## CoCuGaMn in F-43m, No. 216
r²SCAN results
site moments (Mn): 3.63 μB
site moments (Co): 1.61 μB
site moments (Cu): 0.12 μB
site moments (Ga): -0.04 μB